Calculated properties

[DFT-LDA] Cs2SN2 [R-3m] (remark: without LO-TO splitting): highest-frequency Γ mode without LO–TO splitting = 2259 1/cm